Simulation summary

## Sc2PdAu (P4/mmm)
r²SCAN results
elastic constant (C11): 163 GPa
elastic constant (C12): 95.3 GPa
elastic constant (C13): 99.2 GPa
elastic constant (C33): 159 GPa
elastic constant (C44): 42.2 GPa
elastic constant (C66): 42.6 GPa

## MnNiAs6 (C2/m)
r²SCAN results
elastic constant (C11): 141 GPa
elastic constant (C12): 13.9 GPa
elastic constant (C13): 24.0 GPa
elastic constant (C22): 151 GPa
elastic constant (C23): 15.8 GPa
elastic constant (C33): 129 GPa

## Au2PtPdBa6 (R3)
r²SCAN results
elastic constant (C11): 34.4 GPa
elastic constant (C12): 17.6 GPa
elastic constant (C13): 18.1 GPa
elastic constant (C33): 36.4 GPa
elastic constant (C44): 11.9 GPa
elastic constant (C14): -0.7 GPa

## RuRh2Pt (P4/mmm)
r²SCAN results
elastic constant (C11): 571 GPa
elastic constant (C12): 119 GPa
elastic constant (C13): 198 GPa
elastic constant (C33): 460 GPa
elastic constant (C44): 164 GPa
elastic constant (C66): 122 GPa

## NiN2S2 (C2/m)
r2SCAN+rVV10 results
remark: elastically unstable
elastic constant (C11): 113 GPa
elastic constant (C12): 30.2 GPa
elastic constant (C13): 6.2 GPa
elastic constant (C22): 112 GPa
elastic constant (C23): 5.7 GPa
elastic constant (C33): 13.1 GPa

## PtIrLa4Se2 (P2/m)
r2SCAN+rVV10 results
elastic constant (C44): 24.1 GPa
elastic constant (C55): 26.4 GPa
elastic constant (C66): 33.9 GPa
elastic constant (C15): -11.3 GPa
elastic constant (C25): 9.8 GPa
elastic constant (C35): 0.1 GPa

## Ga4Y3La2 (P21/c)
r²SCAN results
elastic constant (C44): 41.2 GPa
elastic constant (C55): 40.5 GPa
elastic constant (C66): 44.0 GPa
elastic constant (C15): -5.2 GPa
elastic constant (C25): 1.2 GPa
elastic constant (C35): 0.1 GPa

## LaMg4Al2 (Cmmm)
r²SCAN results
elastic constant (C44): 44.2 GPa
elastic constant (C55): 44.3 GPa
elastic constant (C66): 44.3 GPa